DFT results

When Bi3 Ca2 Gd3 O13 Te1 (C2/m, no. 12) is calculated with DFT (r2SCAN) (remark: the magnetic order is undecided), the largest atom-resolved magnetic moment is 6.87 Bohr magnetons, the magnetization is 0.00 T and the FM stabilisation energy against the most favourable competing order is -2 meV per magnetic atom. We ran r2SCAN+rVV10 on Ge1 K1 La3 Te3 (I4132, no. 214) and found that its volume is 35 Å³/atom. When CsGe4BSe10 (I-4) is calculated with r2SCAN+rVV10, the heat of formation is -0.4 eV atom⁻¹. When As1 Bi1 Te3 (P21/m, no. 11) is calculated with hybrid DFT (HSE06), the theoretical energy gap is 0.9 eV. We ran r2SCAN+U on CaCeAlSiO6 (R3) and found that its heat of formation is -3.5 eV atom⁻¹. When Fe4 Ir8 Li3 Si1 (Pm-3m, no. 221) is calculated with DFT (r2SCAN), the largest atom-resolved magnetic moment is 3.30 Bohr magnetons, the magnetization is 0.91 T, the abs(P(EF)) is 63 % and the FM stabilisation energy against the most favourable competing order is 14 meV per magnetic atom. When Al8 Ga8 Gd1 Li1 Mg6 O32 (P1, no. 1) is calculated with DFT (r2SCAN), the ρ is 4.82 g/cm^3, the energy above the convex hull of competing phases is 42 meV atom⁻¹ and the E_coh is 5.64 eV atom⁻¹. When the (021) surface of HoPdGa2 (Cmcm) is calculated with DFT (r2SCAN), the electron work function is 3.6 eV. We ran r2SCANh on BiFeCl4 (P4/nnc) and found that its heat of formation is -1.1 eV atom⁻¹. We ran DFT (r2SCAN) on CuVMo2N4 (P-6m2) (rich: N) and found that its surface energy of the most stable facet and termination in the N-rich limit is 2.25 J/m^2. When Ge6 Ir1 Y2 (Cmce, no. 64) is calculated with DFT (r2SCAN), the bulk modulus is 104 GPa. When Ga2 Mg1 P4 Si1 (Pmn21, no. 31) is calculated with DFT (r2SCAN), the heat of formation is -0.5 eV atom⁻¹. When K5 Pd7 Sc5 Te19 (P3m1, no. 156) is calculated with DFT (PBEsol), the ρ is 6.08 g/cm^3, the energy above the convex hull of competing phases is 43 meV atom⁻¹ and the D(EF) is 0.31 per eV per atom. When Cu2Fe2Mo3O12 (Pbcn) is calculated with r2SCAN+U, the ρ is 4.11 g/cm^3 and the energy above the convex hull of competing phases is 52 meV atom⁻¹. We ran DFT (r2SCAN) on C2 Ta3 (R3m, no. 160) and found that its magnetization M is 0.0 Bohr magnetons per atom. We ran DFT (r2SCAN) on Ba6Ge2O (P21/c) and found that its magnetization M is 0.0 Bohr magnetons per atom.